Calculations on S replacing Te (STe) (next to 3 W) in W3MoSe5Te3 [P1] (1 out of 12) with HSE03+SOC yield a calculated width of the largest electronic gap close to E_F of 1.091 eV and a calculated ε(lowest unoccupied) − ε(highest occupied) of 1.091 eV.
With DFT-r2SCAN, we obtain for Bi4Al3GaO12 [P2] a CBM effective mass of 0.38 mₑ.
With DFT-r2SCAN, we obtain for the (101) surface of TaNb4Mn5 [P4/mmm] (11.9 Å thick film) a vacuum work function of 3.8 eV.
Calculations on the (110) surface of Ra2SrPtO6 [Fm-3m] (6.1 Å thick film) with mBEEF yield a D(E) averaged from about 0.2 eV below to about 0.2 eV above E_F of 1.061 states/eV per atom.
With r²SCAN+D3(BJ)-ATM, we obtain for Ba2Au6Tl3In3 [Pm] a volume per atom of 25 A^3/atom.
With vdW-DF3-opt2, we obtain for AgCuCdSiTe4 [I-4] a calculated ε(lowest unoccupied) − ε(highest occupied) of 0.167 eV.
With r²SCAN+D3(BJ)-ATM, we obtain for Ga replacing Al (GaAl) in a sheet of AlAsSiS (1 out of 12) (remark: doubtful) an electron affinity of 3.8 eV.
With DFT-r2SCAN, we obtain for Ba replacing Rb (BaRb) in Rb2LiInF6 [Fm-3m] (1 out of 8) a ΔE_sub of -0.4 eV.
Calculations on ZrTaAu8 [Cmmm] with HSEsol yield a calculated VBM–CBM gap of 0.0 eV.
Calculations on Fr3Bi [I4/mmm] with DFT-HSE06 (remark: doubtful: the gap is so narrow that the bands may be crossed or inverted) yield a calculated VBM–CBM gap of 0.0 eV.
With DFT-r2SCAN, we obtain for GaAl5As3Sb3 [P3m1] a unit cell dimension a of 8.387 Å and a c-axis lattice parameter of 20.57 Å.
Calculations on Si substituting for C (next to 6 V) in Ta2Nb2V3C7 [R-3m] (14.3% Si) with DFT-r2SCAN yield a D(E) averaged from about 0.4 eV below to about 0.4 eV above E_F of 0.551 states/eV per atom.
Calculations on the (001) surface of Al2Ge2O7 [C2/c] (4.6 Å thick film) with DFT (LDA) (remark: doubtful: it includes the strain energy of another functional's geometry) yield a surface formation energy of 1.6 J/m².
With DFT-r2SCAN, we obtain for N substituting for As in chalcopyrite CdGeAs2 [I-42d] (1 in 16) a ΔE_sub of 1.2 eV.
With DFT-PBEsol, we obtain for the (110) surface of Rh2NiAl [Fm-3m] (6.2 Å thick film) a surface formation energy of 2.2 J/m².
With r²SCAN+D3(BJ), we obtain for Nb3Se2 [Fmmm] a unit cell dimension a of 4.800 Å, a unit-cell parameter b of 4.790 Å, a c-axis lattice parameter of 16.72 Å, a ρ_calc of 7.546 g cm⁻³, an average distance from each atom to its closest neighbor of 2.696 Å and a mean Se–neighbor distance (5 nearest neighbors) of 2.698 Å.